Simulation summary

barium niobium titanium oxide (Ba3Nb2TiO9) (space group P-3m1), neutral antisite Ti on the Nb sublattice, 30-atom cell | DFT-PBEsol | D(E) averaged from about 0.4 eV below to about 0.4 eV above E_F 0.228 states/eV per atom
intermetallic SrPtAuIn (space group R3m), neutral vacant Sr site, 32-atom cell | DFT-PBEsol | D(E) averaged from about 0.4 eV below to about 0.4 eV above E_F 0.406 states/eV per atom
intermetallic Zr4FeNi (space group I422), Cu on the Fe site, 1 in 4 | DFT-PBEsol | D(E) averaged from about 0.4 eV below to about 0.4 eV above E_F 1.207 states/eV per atom
tetragonal perovskite PbVO3, N on the O site (1-fold site), 16.7% N | DFT-r2SCAN | D(E) averaged from about 0.4 eV below to about 0.4 eV above E_F 0.083 states/eV per atom | spin polarization P close to the Fermi level 62.62 % | cell spin magnetic moment 1 μB | largest local spin magnetic moment μ_spin 0.943 μB